First-principles data

[HSE06 (relaxed in HSE06)] interstitial O2 in a-InGaZnO with In:Ga:Zn = 2:1:2, at the edge of a void, where it stays an S = 1 O2 molecule at net charge 0, neither O attached to a metal atom (remark: a learned potential made the glass; not checked against measurements, and a related check on crystals missed; one site in one model): effective U parameter (correlation energy) = 0.45 eV
[r2SCAN] an O vacancy near the interface of orthorhombic Hf0.5Zr0.5O2(100) on amorphous SiO2, 4.5 Å into the orthorhombic Hf0.5Zr0.5O2 from interface 1, at a site bonded to 2 Hf + 1 Zr (remark: one site in one model; the same calculation in HSE06 missed its lab check): U_eff (q = +1) = 0.22 eV
[r2SCAN] interstitial O2 in a-InGaZnO with In:Ga:Zn = 1:1:4, void-adjacent site average (remark: a learned potential made the glass; not checked against measurements, and a related check on crystals missed): effective U parameter (correlation energy) = 0.44 eV
[HISS] N vacancy near the interface of a SiO2 layer on top of Si3N4, within a-Si3N4, 5.0 Å beyond interface 2, first shell of 3 Si (remark: one site in one model; not converged with the cell's size; the same calculation in HSE06 missed its lab check): U_eff (q = -1) = 3.49 eV, U_eff (q = -2) = 0.49 eV